Computed values

## monoclinic Si₂S₃O (space group C2)
r2SCAN results
S-wave velocity of the polycrystalline material: 3.407 km/s
Debye characteristic temperature from elastic data: 408.0 K

## ZnCdHgO3 (space group P1)
PBEsol results
S-wave velocity of the polycrystalline material: 1.421 km/s
Debye characteristic temperature from elastic data: 195.7 K

## NbV2Al3 (space group C2/m)
PET-OMat-S (machine-learned potential) results
S-wave velocity of the polycrystalline material: 3.314 km/s
Debye characteristic temperature from elastic data: 446.5 K

## Pb4SeS2Te (space group C2/m)
HSEsol results
S-wave velocity of the polycrystalline material: 1.964 km/s
Debye characteristic temperature from elastic data: 213.9 K

## tetragonal Cs₃RbNa₄Se₂Te₂ (space group I4mm)
PET-MAD-S 1.6 (machine-learned potential) results
S-wave velocity of the polycrystalline material: 1.588 km/s
Debye characteristic temperature from elastic data: 159.4 K

## orthorhombic TaMo (space group Cmmm)
r2SCAN results
S-wave velocity of the polycrystalline material: 2.403 km/s
Debye characteristic temperature from elastic data: 314.4 K

## monoclinic Mg₂Hg₄TeSe₅ (space group Cm)
PBEsol results
S-wave velocity of the polycrystalline material: 1.432 km/s
Debye characteristic temperature from elastic data: 156.7 K

## orthorhombic GaAuO₃ (space group Cmmm)
PBEsol results
S-wave velocity of the polycrystalline material: 2.851 km/s
Debye characteristic temperature from elastic data: 420.7 K

## orthorhombic ZrSn₂C₃ (space group Imm2)
PBEsol results
S-wave velocity of the polycrystalline material: 2.848 km/s
Debye characteristic temperature from elastic data: 376.7 K

## monoclinic Na₂TiCrTe₄ (space group P2/m)
PBEsol results
S-wave velocity of the polycrystalline material: 1.957 km/s
Debye characteristic temperature from elastic data: 219.6 K

## BaSrScSbO6 (space group F-43m)
LDA results
S-wave velocity of the polycrystalline material: 4.104 km/s
Debye characteristic temperature from elastic data: 575.1 K

## tetragonal ScBiV₂O₈ (space group I4̄m2)
PET-OMat-S (machine-learned potential) results
S-wave velocity of the polycrystalline material: 2.921 km/s
Debye characteristic temperature from elastic data: 410.3 K

## monoclinic LiHTe (space group P2₁/m)
r2SCAN results
remark: doubtful: it relaxed to a cell whose proportions differ from the given one's by over 8%
S-wave velocity of the polycrystalline material: 1.419 km/s
Debye characteristic temperature from elastic data: 170.5 K

## Al5AsSb4 (space group I-4)
PBEsol results
S-wave velocity of the polycrystalline material: 2.712 km/s
Debye characteristic temperature from elastic data: 296.3 K

## monoclinic Ba₄YLu₃O₁₀ (space group C2)
MACE-MPA-0 (machine-learned potential) results
S-wave velocity of the polycrystalline material: 2.494 km/s
Debye characteristic temperature from elastic data: 314.0 K

## orthorhombic WRuPtPd (space group Pmmm)
PBEsol results
S-wave velocity of the polycrystalline material: 2.922 km/s
Debye characteristic temperature from elastic data: 398.5 K

## tetragonal In₂BiP (space group P4̄m2)
PBEsol results
S-wave velocity of the polycrystalline material: 1.722 km/s
Debye characteristic temperature from elastic data: 182.6 K

## orthorhombic Mo₂RhPt (space group Pmmm)
PBEsol results
S-wave velocity of the polycrystalline material: 3.441 km/s
Debye characteristic temperature from elastic data: 466.6 K

## monoclinic YCo₃NiSn (space group P2/m)
PET-OMat-S (machine-learned potential) results
S-wave velocity of the polycrystalline material: 2.664 km/s
Debye characteristic temperature from elastic data: 355.6 K

## monoclinic Zn₃SiGe₂P₆ (space group C2)
PET-MAD-S 1.6+D3(BJ) (machine-learned potential) results
S-wave velocity of the polycrystalline material: 3.523 km/s
Debye characteristic temperature from elastic data: 433.9 K

## orthorhombic Hf₂NbIrO₈ (space group Cmm2)
r2SCAN results
S-wave velocity of the polycrystalline material: 3.165 km/s
Debye characteristic temperature from elastic data: 462.9 K

## cubic CsRbTe (space group F4̄3m)
PBEsol results
S-wave velocity of the polycrystalline material: 1.150 km/s
Debye characteristic temperature from elastic data: 101.7 K

## TlGaCl5F (space group P1)
PET-MAD-S 1.6 (machine-learned potential) results
S-wave velocity of the polycrystalline material: 1.953 km/s
Debye characteristic temperature from elastic data: 230.5 K

## orthorhombic ordered Lu₂Se₁.₅S₁.₅ (space group Pmc2₁)
PBEsol results
S-wave velocity of the polycrystalline material: 2.160 km/s
Debye characteristic temperature from elastic data: 259.2 K